Simulation summary

DFT (PBEsol) predicts that SnPbS2 in P4/mmm, no. 123 has a volume of 24.8 Å³ per atom.

DFT (PBEsol) gives Y2InN3 in I4/mmm a lattice constant a of 3.406 Å and a lattice constant c of 14.29 Å.

DFT (PBE) gives the (11-20) LaCuNCl surface in R3m, no. 160 (t_film = 8.0 Å) an electron affinity of 1.83 eV.

DFT (PBEsol) gives a substitutional vanadium impurity at the titanium site (site 1 of 3) in ordered Zr0.25Ti0.75O2 in Pm, no. 6 (1 in every 6 substituted) a net spin moment of the cell of 0.998 μB.

DFT (PBE) predicts that ScTaMo4 in F-43m, no. 216 has a density of states within about 0.4 eV of the Fermi level of 0.585 states/eV per atom.

DFT (PBEsol) gives Sn_Bi in zinc-blende gallium bismuthide (1 in every 16 substituted) a substitution energy of -0.01 eV.

DFT (PBE) predicts that the (11-20) ordered Hg0.8Zn0.2Se surface in R3m, no. 160 (t_film = 4.3 Å) has a calculated band gap of 1.31 eV.

DFT (LDA) predicts that neutral Te_Mo in ordered W0.5Mo0.5Se1.5Te0.5 in P3m1, no. 156 (supercell size: 24 atoms, reference: pure elements) (remark: doubtful: it includes the strain energy of another functional's geometry) has a defect formation energy of 4.79 eV.

PBE+D3(BJ) gives the (0001) Au3Mg2 surface in P-3m1, no. 164 (t_film = 5.6 Å) (remark: doubtful: it includes the strain energy of another functional's geometry) a surface energy of 1.00 J/m².

DFT (r2SCAN) gives Li_Cu in ScCu2 in I4/mmm, no. 139 (1 in every 18 substituted) (remark: doubtful: it includes the strain energy of another functional's geometry) a substitution energy of 0.56 eV.

rev-vdW-DF2 predicts that ZrTi2N3 in P-3m1, no. 164 has a density of states within about 0.4 eV of the Fermi level of 0.388 states/eV per atom.

PBE+D3(BJ) predicts that a freestanding sheet of silver tetrachloroaluminate in C2/m, no. 12 (1 ML) has an electron affinity of 3.19 eV.

DFT (PBE) predicts that the (11-20) BeZnSTe surface in R3m, no. 160 (t_film = 7.8 Å) has an ionization potential of 5.32 eV.

PET-OMAD-S (machine-learned potential) gives NaAg2SbS4 in I-42m, no. 121 an elastic constant C44 of 11.57 GPa.

PET-OMat-S (machine-learned potential) predicts that ordered Mg0.25Zn0.75S0.5Se0.5 in P3m1, no. 156 has an energy of formation of -0.87 eV per atom.

DFT (PBE) gives the (100) Co2HfSi2 surface in I4/mmm, no. 139 (t_film = 3.7 Å) a density of states within about 0.2 eV of the Fermi level of 0.895 states/eV per atom.

DFT (PBE) gives the (001) ReSTe surface in F-43m, no. 216 (t_film = 15.2 Å) a mean distance to the nearest neighbour of 2.487 Å, a distance between the film's outermost nuclei of 13.42 Å and a shortest distance between two atoms of 2.286 Å.

PET-OMat-S (machine-learned potential) predicts that the (11-20) MgAl2Si2 surface in P-3m1, no. 164 (t_film = 4.1 Å) has a surface energy of 0.82 J/m².

r2SCAN+D3(BJ) predicts that the (11-20) surface of InAlPSb in P3m1 (4.3 Å film) has a calculated smallest direct gap of 1.877 eV.

hybrid DFT (HSE06) predicts that a freestanding sheet of BiSbSeTe2 in R3m, no. 160 (1 ML) (remark: doubtful) has an ionization potential of 5.85 eV.

DFT (PBEsol) predicts that GaAlS3 in Cm, no. 8 has a lattice constant a of 15.29 Å, a lattice constant b of 3.623 Å, a lattice constant c of 7.001 Å, a density of 3.390 g/cm³, a mean distance to the nearest neighbour of 2.304 Å and a β of the conventional cell of 103.0 °.

DFT (r2SCAN) predicts that Ga_Ge (site 2 of 2) in ordered Hf0.5Zr0.5GeO4 in I-4, no. 82 (1 in every 4 substituted) (remark: doubtful: it includes the strain energy of another functional's geometry) has a substitution energy of 1.69 eV.

DFT (r2SCAN) gives neutral Vac_Be (site 5 of 5) in Be5ZnO6 in Cm, no. 8 (supercell of 36 atoms) a net spin moment of the cell of 2 μB and a largest spin moment on one atom of 0.329 μB.

r2SCAN+D4 predicts that the (001) monoclinic lithium sulfate surface (t_film = 8.0 Å) has a calculated band gap of 6.46 eV.